Calculated properties

At the r2SCAN+rVV10 level, K2LiInAs2 (Cmce) shows a net moment of 0.00 μB/atom. At the r2SCANh level, PbHg8Zn7O16 (C2/m) shows a net moment of 0.00 μB/atom. At the DFT-r2SCAN level, β-Zn2P2O7 (C2/m) shows a net moment of 0.00 μB/atom. According to r2SCAN+rVV10, Cd2AlSbTe2 (P3m1) has a net moment of 0.00 μB/atom. According to DFT-r2SCAN, Ge6SiO8 (No. 186) has a net moment of 0.00 μB/atom. At the HSE06+D3 level, PbSb2Te4 (No. 166) shows a net moment of 0.00 μB/atom. At the r2SCAN+rVV10 level, Y5P4S (No. 87) shows a net moment of 0.00 μB/atom. At the DFT-r2SCAN level, Y5Ru2O12 (C2/m) shows a net moment of 0.00 μB/atom. At the DFT-r2SCAN level, Pd4Au4In (No. 139) shows a net moment of 0.00 μB/atom. According to DFT-r2SCAN, SrGd2BeO5 (No. 62) (remark: the magnetic order is undecided) has a net moment of 0.00 μB/atom. According to DFT-HSE06, Li7NbO6 (No. 146) has a net moment of 0.00 μB/atom. At the r2SCANh level, BaCu4S4 (I4/m) shows a net moment of 0.00 μB/atom. At the DFT-r2SCAN level, Gd2Sn (No. 194) shows a net moment of 5.33 μB/atom. According to r2SCANh, PtGeSe (No. 29) has a net moment of 0.00 μB/atom. At the r2SCAN+rVV10 level, Tl3GdBr6 (No. 5) (remark: the magnetic order is undecided) shows a net moment of 0.70 μB/atom. At the r2SCAN+U level, NiMnV4O12 (C2) shows a net moment of 0.39 μB/atom. According to DFT-r2SCAN, Ni47PdCu16 (No. 139) (remark: the magnetic order is undecided) has a net moment of 0.41 μB/atom. According to r2SCAN+U, Li4Mn3Ti5O16 (Pm) (remark: the magnetic order is undecided) has a net moment of 0.18 μB/atom. According to DFT-r2SCAN, Zr2TaTe6 (No. 12) has a net moment of 0.00 μB/atom. At the r2SCANh level, CuAu-ordered GaAlAs2 (P-4m2) shows a net moment of 0.00 μB/atom. At the r2SCAN+rVV10 level, Ca4BiO(BO3)3 (No. 8) shows a net moment of 0.00 μB/atom. At the DFT-r2SCAN level, CaNi4B4 (P42/n) shows a net moment of 0.00 μB/atom. At the DFT-r2SCAN level, clinopyroxene CaZnGe2O6 shows a net moment of 0.00 μB/atom. At the optB86b-vdW level, LaBeN (No. 63) shows a net moment of 0.00 μB/atom.